Calculated properties

We ran harmonic transition-state theory on r2SCAN+rVV10//rev-vdW-DF2 on the surface reaction CH2NCH2_ads → CH2N_ads + CH2_ads at the Hf/N-terminated (100) surface of HfN (remark: the same calculation in rev-vdW-DF2 missed its lab check on barriers; the program warned about an electronic state) and found that its log10(kf/s⁻¹) at 200 °C is 5.0, its log10(kf/s⁻¹) at 300 °C is 6.4, its log10(kf/s⁻¹) at 400 °C is 7.4 and its 300 °C reverse rate constant per site at unit coverages, log10(k/s⁻¹) is 4.9.